Simulation summary

interstitial H near the interface of nitrided SiO2 on Si0.75Ge0.25(110) strained to Si, 0.5 Å inside a-SiO2 from interface 1, coordinated by 1 N (q = +1) or 1 Si (q = -1) by r2SCAN (remark: one site in one model; one charge is only metastable; the same calculation in HSE06 missed its lab check) -> (+1/-1) charge transition level above the VBM of Si0.75Ge0.25 0.73 eV
N on Si's site near the interface of pseudomorphic Si0.75Ge0.25 on Si(001), distance from interface 1 into the Si: 0.3 Å by r2SCAN (remark: one site in one model; the same calculation in HSE06 missed its lab check) -> (0/-1) charge transition level above the VBM of Si0.75Ge0.25 0.40 eV